First-principles data

DFT (r2SCAN) gives Lu replacing Zr in monoclinic MgZrNb2O8 in P2 (1 in 4) a M_tot per cell of 1 Bohr magnetons and a largest on-site spin moment of 0.088 Bohr magnetons.

DFT (r2SCAN) gives a sheet of ZrSn2Se6 a theoretical maximum bandgap in the neighbourhood of the Fermi energy of 0.658 eV and a theoretical ε(lowest unoccupied) − ε(highest occupied) of 0.658 eV.

PET-OMat-S (machine-learned potential) gives triclinic HfZr3Fe4Cu2 in P1 a formation enthalpy of -0.1 eV atom⁻¹.

hybrid DFT (HSE06) predicts that monoclinic SrPbTi6O14 in Pm has a median photon energy of the optical transitions of 7.714 eV.

PBEsol+DMFT predicts that cubic Rb2VMnF6 in Fm-3m has a highest long-lived on-site d-electron moment in the paramagnetic (PM) phase of 4.920 Bohr magnetons and a largest instantaneous d-shell magnetic moment of 4.928 Bohr magnetons.

PBEsol+SOC gives the (100) surface of EuHBr in P4/nmm (4.1 Å film) a theoretical energy gap of 0.2 eV.

MGGAC gives Cd replacing Ga in monoclinic La3Ni4Ga2 in C2/m (1 in 6) a DOS near E_F (about ±0.4 eV) of 0.766 states/eV per atom.

BEEF-vdW predicts that N substituting for S (site 2 of 2) in Cd8S2Se5Te in Cm (1 in 4) has a theoretical maximum bandgap in the neighbourhood of the Fermi energy of 0.446 eV and a theoretical ε(lowest unoccupied) − ε(highest occupied) of 0.000 eV.

SCAN+rVV10 gives Ca5Ga in P4/mmm a DOS near E_F (about ±0.2 eV) of 0.824 states/eV per atom.

hybrid DFT (HSE06) predicts that a neutral S-on-Te antisite defect (next to 2 Mo and 1 W) in a sheet of WMoS2Te2 (36-atom cell) has a theoretical maximum bandgap in the neighbourhood of the Fermi energy of 1.617 eV and a theoretical ε(lowest unoccupied) − ε(highest occupied) of 1.617 eV.

WC gives rhombohedral BaIr2PdGa4 in R-3m (remark: doubtful) a DOS near E_F (about ±0.4 eV) of 0.378 states/eV per atom.

PET-OMAD-S (machine-learned potential) predicts that a neutral vacant Al site (site 1 of 3) in tetragonal Ca2IrPt3Al4 in P-4m2 (30-atom cell, from the pure elements) has an energy of formation of 2.4 eV.